Simulation summary

When MgGaAsO (Pca2$_{1}$) is calculated with DFT (r2SCAN), the formation energy from the elements is -1.41 eV per atom. We ran rVV10 on hafnium tritelluride (HfTe$_{3}$) (P2$_{1}$/m) and found that its N(E) within ~0.4 eV of E$_{F}$ is 0.353 states/eV per atom and its highest Γ-point phonon frequency of the simulation cell is 170.2 1/cm. When AgIn$_{3}$P$_{2}$Se$_{2}$ (P$\bar{4}$m2) is calculated with hybrid DFT (HSE06), the calculated minimum direct energy gap is 0.946 eV. When In3AlP3Sb (Pmm2) is calculated with DFT (PBEsol), the average volume per atom is 26.1 Å^3/atom. When La2Ni2Al (Immm) is calculated with hybrid DFT (HSE06) (remark: without LO-TO splitting), the top zone-centre optical mode is 262 1/cm. We ran PBEsol+DMFT on Fe7Al2 (P-3m1) (at 3 GPa) and found that its maximum dynamically screened moment of a d shell in the paramagnetic state is 2.273 μ_B and its maximum instantaneous local moment of a d shell is 2.580 μ_B. When Na$_{3}$TaSe$_{3}$S (Cm) is calculated with SevenNet-0 (machine-learned potential), the average volume per atom is 31.7 Å^3/atom. We ran SevenNet-0 (machine-learned potential) on YCd$_{2}$BiO$_{6}$ (R3) and found that its elastic modulus C$_{44}$ is 50.51 GPa, its ν$_{VRH}$ is 0.334, its polycrystalline longitudinal sound velocity is 5.119 km/s, its isotropic aggregate V$_{S}$ is 2.553 km/s and its Debye characteristic temperature from elastic data is 349.6 K. We ran DFT (PBEsol) on HgPb$_{3}$S$_{3}$Se (R3m) and found that its average volume per atom is 24.8 Å^3/atom. We ran DFT (PBEsol) on Ta5NbC4 (P4/m) (at 6 GPa) and found that its N(E) within ~0.2 eV of E$_{F}$ is 0.404 states/eV per atom. When Ag$_{2}$FeSnS$_{4}$ (Fmm2) is calculated with PBEsol+SOC, the net magnetization is 0.00 μ_B/atom. When palladium(IV) oxide (PdO$_{2}$) (P$\bar{3}$m1) is calculated with rev-vdW-DF2 (remark: without LO-TO splitting), the top zone-centre optical mode is 567 1/cm. When TiRhNi$_{2}$ (I4/mmm) is calculated with DFT (PBEsol), the average volume per atom is 12.2 Å^3/atom. We ran DFT-LDA on Y$_{2}$Ni$_{4}$Ge$_{2}$SbAs (Amm2) and found that its N(E) within ~0.4 eV of E$_{F}$ is 0.497 states/eV per atom and its YNi$_{2}$GeAs–YNi$_{2}$GeSb mixing energy (I4mm endmembers as reference) is 1.296 meV per atom. We ran DFT (r2SCAN) on Zr$_{4}$W (I4/m) (constrained to the Ti$_{4}$W lattice) and found that its frequency of the lowest Γ-point optical mode (negative values denote imaginary frequencies) is 131.7 1/cm. We ran DFT (PBEsol) on Ru$_{2}$RhNi (P2/m) and found that its calculated bandgap energy is 0.00 eV.